First-principles data

| Compound | Symmetry | Functional | Electron effective mass [m_e] |
|---|---|---|---|
| CdV2O6 | Amm2 | SOGGA | 1.42 |